With DFT (PBEsol), we obtain for orthorhombic cesium lead tribromide (+2.4% uniaxial strain along [100]) (remark: without LO-TO splitting) a top zone-centre optical mode of 145 cm-1.
Calculations on orthorhombic Sr2CdP2 (No. 36) with MS0 yield an atomic volume of 27 Å³/atom.
With DFT (PBEsol), we obtain for wurtzite cadmium selenide a lowest optical-branch frequency at the BZ center (negative for an imaginary mode) of 32.98 cm-1, a lattice thermal conductivity at 300 K, averaged over x, y and z of 7.791 W m⁻¹ K⁻¹, a c-axis component of the lattice thermal conductivity tensor at 300 K of 8.305 W m⁻¹ K⁻¹ and an average lattice thermal conductivity of the isotopically pure crystal at 300 K of 8.003 W m⁻¹ K⁻¹. Measurements on it find a thermal conductivity of 0.09 W/(cm K), or 9 W/(m K) (wurtzite, 300 K) and a thermal conductivity of 6.9 W/(m K) (hexagonal, point group 6mm, single crystal, along c, 293 K).
With DFT (PBEsol), we obtain for BaSeBr (Immm) (-3% uniaxial strain along [010]) a lowest optical-branch frequency at the BZ center (negative for an imaginary mode) of 36.93 cm-1, an average high-frequency dielectric constant of 4.149 and a directionally averaged long-wavelength refractive index of 2.037.
With MACE-MPA-0 (machine-learned potential), we obtain for orthorhombic Nb2CoSi2 (No. 71) an atomic volume of 14 Å³/atom.
With HSE06 hybrid DFT, we obtain for rhombohedral In2BiS (No. 166) (remark: doubtful: it relaxed to a cell whose proportions differ from the given one's by over 8%) a bulk modulus B of 54 GPa.
With SevenNet-l3i5 (machine-learned potential), we obtain for monoclinic BaHfSbP (No. 8) an atomic volume of 29 Å³/atom.
With r2SCAN meta-GGA, we obtain for rhombohedral Na3HgF6 (No. 146) (at 12 GPa) (remark: doubtful: the average over energy may be far from the value at the Fermi level itself, and can even change the other way) a density of states within about 0.2 eV of the Fermi energy of 0.935 states/eV per atom.
With HSE06 hybrid DFT, we obtain for BaCO3 (C2/m) a lattice constant a of 7.421 angstrom, a b-axis length of 5.295 angstrom, a lattice parameter c of 8.836 angstrom, a crystal density of 4.142 g/cm^3, an average nearest-neighbor distance of 1.562 angstrom and a conventional unit cell angle β of 114.3 deg. In the lab, BaCO3 (Pnma) shows a density of 4.3 g/cm³ (synthetic).
Calculations on rhombohedral Ti2GeC (No. 160) with r²SCAN-L yield an enthalpy of formation of -0.8 eV/atom.
Calculations on MgTlO6I (P312) (at 4 GPa) with r2SCAN meta-GGA yield an atomic volume of 12 Å³/atom.
With vdW-DF-C09, we obtain for tetragonal lithia (Li2O) (No. 136) (+0.75% uniaxial strain along [100]) a total energy per atom referenced to zero strain of 0.036 meV per atom and a uniaxial tensile stress (negative in compression) of 0.159 GPa.
With HISS, we obtain for rhombohedral Ta2V3Mn (No. 166) a computed bandgap energy of 0.0 eV.
Calculations on NbPt2Se3Te3 (P3m1) with r²SCAN+D3(BJ) yield a lowest optical-branch frequency at the BZ center (negative for an imaginary mode) of 22.57 cm-1.
Calculations on Cs4AuCuAs2 (C2/m) (+1.5% uniaxial strain along [100]) with DFT (PBEsol) yield a total energy per atom referenced to zero strain of 0.420 meV per atom and a uniaxial tensile stress (negative in compression) of 0.266 GPa.
Calculations on tetragonal Fe6AlGaSi4 (No. 139) with LDA (VWN) yield a computed bandgap energy of 0.0 eV.
Calculations on trigonal YHf2N3 (No. 164) (+2% uniaxial strain along [0001], other dimensions held) with r2SCAN meta-GGA (remark: without LO-TO splitting) yield a top zone-centre optical mode of 510 cm-1.
With DFT-LDA, we obtain for cubic NbCo4Al (No. 216) (-1.5% uniaxial strain along [001]) an atomic volume of 11 Å³/atom.
Calculations on monoclinic MgSn2HgTe4 (No. 10) with DFT (PBEsol) yield a lattice constant a of 7.498 angstrom, a b-axis length of 4.318 angstrom, a lattice parameter c of 7.592 angstrom, a crystal density of 7.018 g/cm^3, an average nearest-neighbor distance of 3.019 angstrom and a conventional unit cell angle β of 110.6 deg.
With DFT (PBEsol), we obtain for trigonal SrBi2S6 (No. 162) (+1% uniaxial strain along [1-100]) a lowest optical-branch frequency at the BZ center (negative for an imaginary mode) of -26.53 cm-1.
With MS-PBEl, we obtain for orthorhombic MoRu (No. 51) a density of states within about 0.2 eV of the Fermi energy of 1.212 states/eV per atom.
Calculations on SrZrAu2Zn2 (P-3m1) with DFT (PBEsol) yield a stiffness matrix element C33 of 92.12 GPa, a stiffness matrix element C44 of 14.30 GPa, an unscreened plasma energy averaged over polarisation directions of 4.182 eV, an intraband plasma frequency ωp (E ∥ ab) of 4.847 eV, a mean ρ0 × λ over crystal directions of 15.62 10⁻¹⁶ Ω m² and a ρλ perpendicular to the c-axis of 12.06 10⁻¹⁶ Ω m².
With HSE06 hybrid DFT, we obtain for KSnH (Ama2) (remark: without LO-TO splitting) a top zone-centre optical mode of 1536 cm-1.
With DFT (PBEsol), we obtain for Ba2HfMnO6 (Fm-3m) (remark: not the ground state) a VRH Poisson's ratio of 0.239, a longitudinal sound speed in the polycrystalline material of 6.449 km s⁻¹, an aggregate shear-wave velocity VS of 3.778 km s⁻¹ and a θD from the mean sound velocity of 533.2 K.
With r²SCAN+rVV10, we obtain for orthorhombic HfSn2GeO8 (No. 65) a hole conductivity effective mass (directional harmonic mean) of 1.677 m_0.
Calculations on rhombohedral MgCd2Hg2Te5 (No. 160) (-1% biaxial strain in the (0001) plane) with DFT-LDA (remark: doubtful: the gap is so narrow that the bands may be crossed or inverted) yield a computed Eg^dir of 0.128 eV.
Calculations on orthorhombic Ti2WAl3 (No. 65) with HSE06 hybrid DFT yield a bulk modulus B of 145 GPa.
Calculations on trigonal Li2SrPbBi2 (No. 164) with DFT (PBEsol) yield a lowest optical-branch frequency at the BZ center (negative for an imaginary mode) of 46.91 cm-1, a power reflection coefficient at 589 nm of 64.96 %, an optical constant n at 589 nm of 3.785, an imaginary refractive index (589 nm) of 4.507, an optical constant n at 193 nm of 0.848 and an imaginary refractive index (193 nm) of 1.862.
Calculations on Ba2SrTi3O9 (P3m1) with rigid-ion Morse (force field) (remark: doubtful) yield a stiffness matrix element C44 of 76.98 GPa, a VRH Poisson's ratio of 0.270, a longitudinal sound speed in the polycrystalline material of 7.044 km s⁻¹, an aggregate shear-wave velocity VS of 3.956 km s⁻¹ and a θD from the mean sound velocity of 563.6 K.
Calculations on orthorhombic Ta5Bi (No. 65) with SevenNet-l3i5 (machine-learned potential) (remark: doubtful: it relaxed to a cell whose proportions differ from the given one's by over 8%) yield an enthalpy of formation of 0.2 eV/atom.
With r²SCAN+rVV10, we obtain for orthorhombic CaNi2Si (No. 59) a computed bandgap energy of 0.0 eV.
With r2SCAN meta-GGA, we obtain for monoclinic Cd2Sn2PSb3 (No. 5) a lattice constant a of 14.05 angstrom, a b-axis length of 6.436 angstrom, a lattice parameter c of 6.376 angstrom, a crystal density of 5.512 g/cm^3, an average nearest-neighbor distance of 2.665 angstrom and a conventional unit cell angle β of 116.2 deg.